Within a mean-field microkinetic model on rev-vdW-DF2 (worse than guessing on published processes), the Rh(hfac)(CO)2/HCOOH thermal ALD process for Rh on Rh(111) (doses: 10 Pa for 2 s then 100 Pa for 10 s, with 5 s purges, hfac: hexafluoroacetylacetonate) (remark: this model missed its lab check; the model has no sink for the precursor's carbon, so any that stays limits growth; no growth of Rh, with solid C favoured; that may be false, as this functional puts deposition too far uphill) is found to have a net growth per cycle of rhodium at a deposition temperature of 200 °C of 0.0098 atoms/nm².